Simulation summary

Ba2Li2PSb [No. 187]; GGA-PBEsol (remark: doubtful); static ε_r: 29
Al3Ni2Mn, film, in (110) orientation,, about 8 Å thick; TM; electronic DOS in a window of about ±0.2 eV centered on the Fermi energy: 0.422 states/eV per atom; spin polarization P close to the Fermi level: 0.60 %; maximum spin magnetic moment on a single atom: 3.159 Bohr magnetons
K3ZnH5 [I4/mcm]; r2SCAN+D3(BJ); ΔE_f: -0.3 eV per atom
HgAg2I4 [No. 121], (101)-oriented surface, 22.6 Å film; GAM; ionisation energy: 5.9 eV
Nb5B2P [No. 140]; vdW-DF-cx (remark: doubtful: it includes the strain energy of another functional's geometry); ΔE_f: -0.8 eV per atom
Mo2W5Ta [No. 55], neutral tungsten vacancy (site 3 of 3), 32-atom cell; WC; electronic DOS in a window of about ±0.4 eV centered on the Fermi energy: 0.527 states/eV per atom
PdNb, film, in (100) orientation,, about 9 Å thick (on the ordered crystal's own axes), with Hf for the outermost Nb; r2SCAN meta-GGA; work function Φ: 4.2 eV
Mo3NbTa2 [No. 123], (110)-oriented surface, 4.5 Å film; r2SCAN meta-GGA; specific surface energy: 2.9 J/m^2
AlNbC [No. 129]; r2SCAN+rVV10; V/N: 13 Å³/atom
RbK3Na2As2 [P3m1], (11-20) surface, 13.3 Å film; r2SCAN meta-GGA; ionisation energy: 2.8 eV
Ga4InAs5 [No. 119], (100)-oriented surface, 8.1 Å film; HISS+SOC; theoretical bandgap energy: 1.8 eV; vs experiment: Ga0.8In0.2As (alloy, F-43m): band gap 1.13 eV (film, 300 K, direct; epitaxial single crystal on (100) GaAs, n = 1e17-1e18 cm-3, electroreflectance)
Hf2Zr2Al3 [P6/mmm], Nb substituting for Zr, 1 in 12; r2SCAN meta-GGA; electronic DOS in a window of about ±0.4 eV centered on the Fermi energy: 0.525 states/eV per atom
WScF6 [No. 225], neutral interstitial lithium atom, 32-atom cell, from the pure elements; r2SCAN meta-GGA; E_form: 0.4 eV
Hf2NiGe2 [C2/m]; DFT-LDA; theoretical bandgap energy: 0.0 eV
AlInNi2Pd2Ti2 [No. 115], silver substituting for palladium, 1 in 8; vdW-DF-cx; electronic DOS in a window of about ±0.4 eV centered on the Fermi energy: 0.760 states/eV per atom
Bi2SeTe2 [No. 12]; PET-OMAD-S+D3(BJ) (machine-learned potential); V/N: 30 Å³/atom
VW2Ta5C8 [No. 8], neutral tungsten vacancy (site 1 of 2), 48-atom cell; HSE06 hybrid DFT (remark: doubtful: the average over energy may be far from the value at the Fermi level itself, and can even change the other way); electronic DOS in a window of about ±0.4 eV centered on the Fermi energy: 0.258 states/eV per atom
CdBi2PbO6 [R3]; HISS; theoretical maximum gap around the Fermi energy: 3.548 eV; theoretical electronic gap between occupied and empty levels: 3.548 eV
Ti4Ni3PtGe4 [P-43m]; HSE06 hybrid DFT; θ_D from the mean sound velocity: 447.7 K
PdPtZrMg [No. 216], neutral palladium-on-platinum antisite defect, 32-atom cell; optB86b-vdW; electronic DOS in a window of about ±0.4 eV centered on the Fermi energy: 0.619 states/eV per atom
PtPdTi2 [No. 12]; MS2; electronic DOS in a window of about ±0.4 eV centered on the Fermi energy: 1.002 states/eV per atom
MoTi4 [No. 11], (001)-oriented surface, 8.0 Å film; r2SCAN meta-GGA; specific surface energy: 1.7 J/m^2
ScWO4 [Cmmm], (010) surface, 6.9 Å film; r2SCAN meta-GGA; electronic DOS in a window of about ±0.2 eV centered on the Fermi energy: 0.561 states/eV per atom
Hg2MgSe3 [No. 44], (100)-oriented surface, 10.8 Å film; r2SCAN+SOC (remark: doubtful: it includes the strain energy of another functional's geometry); specific surface energy: 0.3 J/m^2
Sr2Cu3O5 [Cmmm]; GGA-PBEsol; V/N: 13 Å³/atom
Hg4SiSe6 [Cc], Al substituting for Si, 1 in 4; HSE06 hybrid DFT; theoretical maximum gap around the Fermi energy: 0.654 eV
InLaSr [No. 194], neutral lanthanum-on-indium antisite defect, 36-atom cell; PBEsol+D3(BJ); theoretical electronic gap between occupied and empty levels: 0.000 eV
InCoTiHf [No. 99], (110)-oriented surface, 4.2 Å film; GGA-PBEsol; electronic DOS in a window of about ±0.2 eV centered on the Fermi energy: 0.833 states/eV per atom; maximum spin magnetic moment on a single atom: 0.000 Bohr magnetons
LaBiAl2O6 [Imm2], Ti substituting for Bi, 1 in 4; GGA-PBEsol; M_tot per cell: 1 Bohr magnetons; maximum spin magnetic moment on a single atom: 0.675 Bohr magnetons
UCs2O4 [No. 65], neutral uranium vacancy, 28-atom cell; r2SCAN meta-GGA (remark: doubtful); theoretical maximum gap around the Fermi energy: 1.312 eV
Pd2ZrLa, film, in (110) orientation,, about 7 Å thick (on the ordered crystal's own axes), with Lu for the outermost La; SCAN+rVV10; theoretical bandgap energy: 0.0 eV
Pt4YGe [No. 51], (001)-oriented surface, 6.8 Å film; HISS; theoretical bandgap energy: 0.0 eV